Calculated properties

r2SCAN with HSE06 band edges gives a S-on-O antisite defect in Na2Ba2UO2S4 (P-1) (under the most favorable growth conditions for the defect) a formation energy with Fermi level at valence band top (charge +2) of 0.17 eV, a formation energy with Fermi level at valence band top (charge +1) of 0.65 eV and a formation energy with Fermi level at valence band top (charge 0) of 1.16 eV.